Computed values

Calculations on monoclinic BaYCr₂O₈ (space group C2) with r2SCAN+U yield a field gradient Vzz (Y) of -9.39 ×10²¹ V/m² and a field gradient's asymmetry (Y) of 0.16. With DFT (r2SCAN), we obtain for rhombohedral CaMg₂Cu₂Si₂ (space group R3̄m) a field gradient Vzz (Si) of 1.56 ×10²¹ V/m² and a field gradient's asymmetry (Si) of 0.00. With r2SCAN+rVV10, we obtain for triclinic PdC₁₀N₂H₈Cl₄ (space group P1̄) a field gradient Vzz (N) of -4.29 ×10²¹ V/m², a field gradient's asymmetry (N) of 0.03, a quadrupole coupling size (N) of 2.12 MHz and a highest NQR line (N) of 1.61 MHz. With r2SCAN+rVV10, we obtain for tetragonal Ca₂Y₄Sb₃N₂ (space group I4/mmm) a field gradient Vzz (Ca) of -4.18 ×10²¹ V/m², a field gradient's asymmetry (Ca) of 0.00, a quadrupole coupling size (Ca) of 4.13 MHz, a highest NQR line (Ca) of 0.884 MHz, a field gradient Vzz (Y) of -19.6 ×10²¹ V/m² and a field gradient's asymmetry (Y) of 0.03.